DFT results

3C-SiC (F-43m), W dopant on a Si site, 3C polytype, charge 0, spin 1, about Td symmetry, nucleus: C with 4 Si at 1.89 Å, 3.61 Å from the atom with the most spin, mean of 12 alike | r2SCAN on HSE06 geometries (remark: in a test radical the isotropic part was over 25% off the all-electron value) | ¹³C Fermi contact term a: -0.33 MHz | b(¹³C) (where A∥ = a + 2b): 0.35 MHz
C (Fd-3m), Hg on C's site, charge 0, spin 1, about C2v symmetry, nucleus: C with 3 C at 1.49 to 1.50 Å and 1 Hg at 1.96 Å, with the most spin, mean of 2 alike | DD-PBE0 on HSE06 geometries | ¹³C Fermi contact term a: 27.2 MHz | b(¹³C) (where A∥ = a + 2b): 25.5 MHz | net unpaired spin inside the atomic Voronoi polyhedron: 0.413 electrons